[PET-MAD-S 1.6 (machine-learned potential)] hexagonal AgSn (space group #194): mean atomic volume = 23.2 Å^3/atom
[optPBE-vdW] monoclinic AlInS3 (space group #12), two-dimensional structure, number of layers: 2: E_vac − E_CBM = 5.60 eV
[EAM (force field)] monoclinic MoTa3(0 1 0) (space group #11), 4.6 Å thick: specific surface energy = 2.05 J/m2
[PET-OMat-S (machine-learned potential)] rhombohedral SnInCu (space group #166), neutral hydrogen interstitial, 24-atom cell, μi = μi(pure element): formation energy = 0.74 eV
[r2SCAN] trigonal Ga2LaSi2 (space group #164), arsenic at the silicon position, site fraction 1/18: density of states within about 0.4 eV of the Fermi energy = 0.355 states/eV per atom
[optB88-vdW] orthorhombic NiBaGe(1 0 0) (space group #62), 11.7 Å thick (remark: doubtful: it includes the strain energy of another functional's geometry): specific surface energy = 0.84 J/m2
[r2SCAN] cubic AlMo6Ti (space group #200): lattice constant a = 4.989 Å
[PBEsol] two-layer pseudowollastonite (calcium metasilicate) (space group #15), indium at the calcium position (site 2 of 2), site fraction 1/6: total spin moment ms of the cell = 1 Bohr magnetons
[HSE06] ceria, slab model of the (111) surface, ~9 Å thick, outermost O replaced by Se: calculated minimum direct band gap = 1.411 eV
[PBEsol] tetragonal AlNaSe2(1 1 0) (space group #122), 11.7 Å thick: IP = 5.64 eV
[PBEsol] orthorhombic ordered Ta0.75Nb0.25Pt2 (space group #71): mean atomic volume = 15.9 Å^3/atom
[r2SCAN] MgPbSn2Te4 (space group P2/m), neutral Pb-on-Te antisite (next to 1 Mg, 2 Pb and 3 Sn), 32-atom cell, from the pure elements: formation energy = 1.89 eV
[HSE06] monoclinic ordered CsLiSe0.75S0.25 (space group #8): mass per unit volume = 2.991 g cm⁻³, average nearest-neighbor distance = 2.707 Å, lattice constant a = 10.69 Å, b = 10.74 Å, lattice parameter c = 8.454 Å, lattice parameter β (conventional cell) = 108.6 deg
[HSE06] cubic ordered Ag2Mo0.5W0.5O4 (space group #216) (remark: doubtful: the cell and its end members may not have kept one structure): ΔE_mix vs. Fd-3m Ag2MoO4 and Fd-3m Ag2WO4 = -0.135 meV atom⁻¹
[r2SCAN] hexagonal CaSr3Ba3(0001) (space group #176), 13.7 Å thick: calculated bandgap energy = 0.00 eV
[r2SCAN] rhombohedral InSc2Se(11-20) (space group #166), 5.4 Å thick: density of states within about 0.2 eV of the Fermi energy = 0.733 states/eV per atom
[optB88-vdW] monoclinic BiSbSTe2 (space group #8), two-dimensional structure, number of layers: 2 (remark: doubtful): E_vac − E_CBM = 4.23 eV
[PBEsol] orthorhombic Zn3AuCa (space group #63) (remark: without LO-TO splitting): maximum zone-center phonon frequency (no LO-TO splitting) = 213 cm-1
[HSE06] orthorhombic Zn2MgS2Se(1 0 0) (space group #44), 3.9 Å thick: IP = 6.78 eV
[PET-MAD-S 1.6 (machine-learned potential)] orthorhombic Au3AgHf (space group #38): modulus of rigidity (Hill average) = 21.57 GPa, isotropic Young's modulus in the Voigt–Reuss–Hill (VRH) scheme = 61.18 GPa, highest Γ-point phonon frequency of the simulation cell = 153.3 cm-1, ΔE_mix vs. I4/mmm HfAu4 and I4/mmm HfAg4 = -13.69 meV atom⁻¹, isotropic Poisson ratio (VRH) = 0.418, longitudinal sound velocity vl (polycrystalline) = 3.099 km s⁻¹
[PBEsol] trigonal Ga4NP3(11-20) (space group #156), 3.7 Å thick: IP = 5.78 eV
[PET-OMAD-S (machine-learned potential)] trigonal In2Sc3Mg (space group #164): K0 = 63 GPa
[LDA] monoclinic Ge2ZrF8 (space group #12) (remark: doubtful): average electron effective mass = 1.50 mₑ
[r²SCAN+D3(BJ)] trigonal Pt4TiS4Se6 (space group #156): lattice constant a = 3.626 Å, lattice parameter c = 26.91 Å
[HSE06] tetragonal Cu7Ag(1 1 0) (space group #123), 7.4 Å thick: calculated bandgap energy = 0.00 eV
[HISS] rhombohedral Ga2MgTe4 (space group #166), two-dimensional structure, number of layers: 2: IP = 5.14 eV
[BEEF-vdW] tetragonal SnZn2Mg3(1 1 0) (space group #123), 9.4 Å thick (remark: doubtful: it includes the strain energy of another functional's geometry): specific surface energy = 0.62 J/m2
[TASK] orthorhombic Ga3N2P(1 1 0) (space group #36), 10.2 Å thick: IP = 5.93 eV
[r2SCAN] orthorhombic CdPb2S3(0 0 1) (space group #71), 18.2 Å thick: IP = 4.47 eV
[PBEsol] tetragonal PtCs4O4(1 0 0) (space group #87), 8.5 Å thick (remark: doubtful: the gap is so narrow that the bands may be crossed or inverted): calculated bandgap energy = 0.03 eV
[LDA] cubic iron monosilicide (space group #221), zinc at the silicon position, site fraction 1/16 (remark: doubtful: it includes the strain energy of another functional's geometry): substitution energy E_sub = 0.80 eV
[r2SCAN] CsRb2LaF6 (space group C2/m), (010) surface, 10.5 Å film: E_vac − E_CBM = 1.49 eV